Calculations on the reaction Hf(MeCp)2Me2 → C14H19Hf* + H* (by C-H scission; Hf(MeCp)2Me2 = dimethylbis(methylcyclopentadienyl)hafnium) at a full inhibitor layer of butanethiol (bound by BuSH → C4H9S* + ½ H2; 5.7 per nm²) on clean (0001) facet of Ru (supercell area of 1.57 nm²) with r2SCAN+rVV10 (remark: not checked against measurements; from a constrained structure, not a true saddle) yield a ΔE‡ relative to the separated reactants of 5.33 eV, an activation energy Ea referenced to the adsorbed state of 5.93 eV and an increase in TS energy caused by the inhibitor, relative to the uninhibited surface, each at its best site of 8.05 eV.
Calculations on the reaction MoF6 → MoF5* + F* at a full inhibitor layer of butanethiol (bound by BuSH → C4H9S* + ½ H2; 6.1 per nm²), less one molecule per cell, on clean (110) facet of W (supercell area of 1.48 nm²) with r2SCAN+rVV10 (remark: not checked against measurements; an unconfirmed saddle; the inhibitors move aside, over an unknown barrier; the reference layer relaxed to a lower form) yield a ΔE‡ relative to the separated reactants of -3.37 eV, an activation energy Ea referenced to the adsorbed state of 0.27 eV and an increase in TS energy caused by the inhibitor, relative to the uninhibited surface, each at its best site of -0.13 eV.
Calculations on the reaction RuEt(CO)2* + H2 → RuH(CO)2* + C2H6 on amorphous HfO2 with 6.7 OH per nm², carrying the product of O-H* + RuCpEt(CO)2 → O-RuEt(CO)2* + CpH (1.19 nm² cell) with r2SCAN+rVV10 (remark: not checked against measurements; one patch of a glass that a learned potential made; the precursor's own reaction is doubtful) yield a ΔE‡ relative to the separated reactants of 0.42 eV, a largest barrier from a minimum on the path itself of 0.29 eV, a ΔEr for forming the adsorbed products from the non-interacting reactants of -0.71 eV and a reaction energy to the fully separated products, referenced to the separated reactants of -0.74 eV.
With HSE06-D3(BJ)//r2SCAN+rVV10, we obtain for the reaction Ru(PhEt)(Et-chd) → Ru(PhEt)* + Et-chd (Ru(PhEt)(Et-chd) = (1-ethyl-1,4-cyclohexadiene)(ethylbenzene)ruthenium) on amorphous SiO₂ with 4.1 × 10¹⁴ F atoms/cm² (supercell area of 1.45 nm²) (remark: r2SCAN+rVV10 missed its lab check on barriers; a higher saddle may lie on the way; a lower path may exist; a structure isn't fully relaxed; an unconfirmed saddle; one patch of a glass that a learned potential made; the slab has a lower form) a ΔE‡ relative to the separated reactants of 1.04 eV.
Calculations on the reaction Si(OH)(OtBu)3 → C12H27O4Si* + H* (by O-H scission; Si(OH)(OtBu)3 = tris(tert-butoxy)(hydroxy)silane) at a full inhibitor layer of butanethiol (bound by BuSH → C4H9S* + ½ H2; 6.1 per nm²) on clean (111) facet of Cu (supercell area of 1.48 nm²) with r2SCAN+rVV10 (remark: not checked against measurements; a structure isn't fully relaxed; a surface atom is drawn up, over an unknown barrier; an inhibitor lifts off the surface, over an unknown barrier; from a constrained structure, not a true saddle; includes a rearrangement of the surface) yield a ΔE‡ relative to the separated reactants of 4.39 eV, an activation energy Ea referenced to the adsorbed state of 4.96 eV and an increase in TS energy caused by the inhibitor, relative to the uninhibited surface, each at its best site of 4.80 eV.
With r2SCAN+rVV10, we obtain for the reaction [C2H5S]* + Ru(tmm)(CO)3 → [C2H5S]Ru(tmm)(CO)2* + CO (Ru(tmm)(CO)3 = tricarbonyl(trimethylenemethane)ruthenium) at a full inhibitor layer of diethyl disulfide (bound by Et2S2 → 2 C2H5S*; 2.8 per nm²), less one molecule per cell, on clean TiN(100) (supercell area of 1.78 nm²) (remark: not checked against measurements; a higher saddle may lie on the way; from a constrained structure, not a true saddle) a ΔE‡ relative to the separated reactants of 1.76 eV and an activation energy Ea referenced to the adsorbed state of 2.59 eV.